atomic nitrogen on Co(0001) precovered with a monolayer of H at fcc hollow sites, θ = 1.19 nm⁻² by rev-vdW-DF2 (remark: at best metastable, as a reacted form is lower in r2SCAN+rVV10) -> shortest N-Co bond length between adsorbate and surface 1.77 Å